Calculations on the isolated neutral C–Cd diatomic system (lowest electronic state found, relative to the separated-atom limit) with scalar-relativistic r2SCAN (remark: not checked against measurements) yield a potential energy of interaction with the atoms 1.6 Å apart of 1.724 eV, a potential energy of interaction with the atoms 1.8 Å apart of -0.375 eV and a potential energy of interaction with the atoms 2 Å apart of -1.102 eV. With scalar-relativistic Hartree-Fock, we obtain for the isolated neutral Co–In diatomic system (lowest electronic state found, relative to the separated-atom limit) (remark: not checked against measurements) a potential energy of interaction with the atoms 1.3 Å apart of 45.97 eV, a potential energy of interaction with the atoms 1.4 Å apart of 30.79 eV, a potential energy of interaction with the atoms 1.5 Å apart of 20.83 eV, a potential energy of interaction with the atoms 1.6 Å apart of 14.37 eV, a potential energy of interaction with the atoms 1.8 Å apart of 7.215 eV and a potential energy of interaction with the atoms 2 Å apart of 3.585 eV. Calculations on an isolated pair of neutral Mo and Sn atoms (lowest electronic state found, relative to the separate atoms) with scalar-relativistic MP2 (remark: not checked against measurements; less sure, as one determinant describes the pair poorly) yield a potential energy of interaction with the atoms 1.5 Å apart of 31.17 eV. With scalar-relativistic Hartree-Fock, we obtain for the isolated neutral C–S diatomic system (lowest electronic state found, relative to the separated-atom limit) (remark: not checked against measurements) a potential energy of interaction with the atoms 0.35 Å apart of 707.2 eV, a potential energy of interaction with the atoms 0.4 Å apart of 502.7 eV, a potential energy of interaction with the atoms 0.45 Å apart of 367.3 eV, a potential energy of interaction with the atoms 0.5 Å apart of 275.9 eV, a potential energy of interaction with the atoms 0.6 Å apart of 167.5 eV and a potential energy of interaction with the atoms 0.7 Å apart of 108.5 eV. With scalar-relativistic LDA, we obtain for an isolated pair of neutral S and K atoms (lowest electronic state found, relative to the separate atoms) (remark: not checked against measurements) a potential energy of interaction with the atoms 0.45 Å apart of 962.6 eV, a potential energy of interaction with the atoms 0.5 Å apart of 723.0 eV, a potential energy of interaction with the atoms 0.6 Å apart of 439.8 eV, a potential energy of interaction with the atoms 0.7 Å apart of 289.3 eV, a potential energy of interaction with the atoms 0.8 Å apart of 194.8 eV and a potential energy of interaction with the atoms 0.9 Å apart of 126.5 eV. Calculations on the isolated neutral Ar–Mo diatomic system (lowest electronic state found, relative to the separated-atom limit) with scalar-relativistic ωB97M-V (remark: not checked against measurements) yield a potential energy of interaction with the atoms 0.6 Å apart of 799.9 eV, a potential energy of interaction with the atoms 0.7 Å apart of 492.2 eV, a potential energy of interaction with the atoms 0.8 Å apart of 309.7 eV, a potential energy of interaction with the atoms 0.9 Å apart of 193.8 eV, a potential energy of interaction with the atoms 1 Å apart of 124.1 eV and a potential energy of interaction with the atoms 1.1 Å apart of 82.74 eV. With scalar-relativistic LDA, we obtain for the isolated neutral Al–V diatomic system (lowest electronic state found, relative to the separated-atom limit) (remark: not checked against measurements) a potential energy of interaction with the atoms 0.45 Å apart of 872.1 eV, a potential energy of interaction with the atoms 0.5 Å apart of 641.9 eV, a potential energy of interaction with the atoms 0.6 Å apart of 376.3 eV, a potential energy of interaction with the atoms 0.7 Å apart of 240.1 eV, a potential energy of interaction with the atoms 0.8 Å apart of 159.2 eV and a potential energy of interaction with the atoms 0.9 Å apart of 103.3 eV. Calculations on an isolated pair of neutral Ti and Ba atoms (lowest electronic state found, relative to the separate atoms) with scalar-relativistic MP2 (remark: not checked against measurements) yield a potential energy of interaction with the atoms 2 Å apart of 2.385 eV.